{"compound": "Si(100)-(2×1), with one NH2 and one H on each dimer, and every NH2 on the same side of the row", "system": "band of the umbrella of CH3 bonded to N (3 modes per cell) at the reacting site after the step N-H* + Hf(NEtMe)4 → N-Hf(NEtMe)3* + HNEtMe, 1.2 nm² cell", "method": "r²SCAN+rVV10", "remark": "the product may have lower forms", "harmonic wavenumber of the lowest mode in the band [cm-1]": 1428, "highest harmonic frequency in the band [cm-1]": 1436}
{"compound": "α-cristobalite SiO2(101) with 4.9 single silanols per nm²", "system": "band of the antisymmetric Hf-Cl stretch of Cl bonded to Hf (mixed with the skeletal bend at Hf bonded to two Cl and three O; 2 modes per cell) at the reacting site after the step O-HfCl3* + iPrOH → O-HfCl2(OiPr)* + HCl (earlier: HfCl4 binds at O-H and loses Cl as HCl), 1.6 nm² cell", "method": "r²SCAN+rVV10", "remark": "such values missed their lab check in r2SCAN+rVV10; the product may have lower forms; less sure, as it couples to atoms that were held", "harmonic wavenumber of the lowest mode in the band [cm-1]": 338, "highest harmonic frequency in the band [cm-1]": 346}
{"compound": "β-Si3N4(0001) with 6.0 NH2/nm² and 6.0 NH/nm²", "system": "band of the symmetric N-H stretch of weakly hydrogen-bonded NH2 bonded to Si (5 modes per cell) at the reacting site before the step N-MoF5* + N2H4 → N-MoF4(NHNH2)* + HF (earlier: MoF6 binds at N-H and loses F as HF; one surface proton had also moved), supercell cross-section 1.5 nm²", "method": "r²SCAN+rVV10", "remark": "such values missed their lab check in r2SCAN+rVV10", "harmonic wavenumber of the lowest mode in the band [cm-1]": 3472, "highest harmonic frequency in the band [cm-1]": 3538, "band position in the harmonic approximation with the electric vector perpendicular to the surface [cm-1]": 3497, "ω_harm (E ∥ surface) [cm-1]": 3516}
{"compound": "Ru(0001), with a quarter layer of O in hcp hollows (2×2)", "system": "band of the antisymmetric C-H stretch of CH3 bonded to O (2 modes per cell) at the reacting site after the step MeOH → OMe* + H* (MeOH dissociates at a bond to H), 1.0 nm² cell", "method": "r²SCAN+rVV10", "remark": "such values missed their lab check in r2SCAN+rVV10; the product may have lower forms", "harmonic wavenumber of the lowest mode in the band [cm-1]": 3098, "highest harmonic frequency in the band [cm-1]": 3104}